Computed values

HSE06 predicts that a regular Si-Si bond near the SiO2/Si0.75Ge0.25(001) interface with Si0.75Ge0.25 strained to Si (1.6 Å into the Si0.75Ge0.25 from interface 1, total charge 0, reaction: Si-Si + HCl → Si-Cl + H-Si) (remark: one path at one site in one model; more than one step, with one saddle converged; not checked against measurements) has an Ea (forward) of 1.49 eV and a reverse energy barrier of 1.00 eV. r²SCAN gives a Si dangling bond (backed by three C) near the interface of SiO2 on the polar faces of 4H-SiC (0.8 Å into the 4H-SiC from interface 1, the Si face, (0001), of 4H-SiC against SiO2, total charge 0, reaction: Si• + NH3 → Si-NH2 + H) (remark: one path at one site in one model; an end point may not be fully relaxed; more than one step, with one saddle converged; the path dips below its start; not checked against measurements) an Ea (forward) of 2.21 eV. HSE06 predicts that an interfacial Si dangling bond (O₂Si back-bonds) at the Si(110)/SiO2 interface (1.4 Å into the amorphous SiO2 from interface 1, total charge -1, reaction: Si-H + H in a bond of the channel → bare Si + H2) (remark: one path at one site in one model; the bonds that change differ from those named; this method missed its lab check) has an Ea (forward) of 1.78 eV. r²SCAN predicts that near-interface oxygen vacancy in a-SiO2/a-InGaZnO4 (6.3 Å into the amorphous InGaZnO4 from interface 2, total charge +2, reaction: H in the O vacancy + H on a nearby anion → the vacancy + H2) (remark: one path at one site in one model; the reactants have a lower arrangement; not checked against measurements) has an Ea (forward) of 0.64 eV.